DFT results

tetragonal HfO₂, Ca on the Hf site | r2SCAN with HSE06 band edges (remark: the host's gap may be too narrow; the carriers probably lie mostly on the host's atoms) | (0/−2) defect level above the top of the valence band: 1.24 eV | (0/−2) defect level below the bottom of the conduction band: 5.12 eV